Calculated properties

According to LDA, a HfTaC₂(110) slab in P4/mmm (4.5 Å slab) has a work function Φ of 3.31 eV.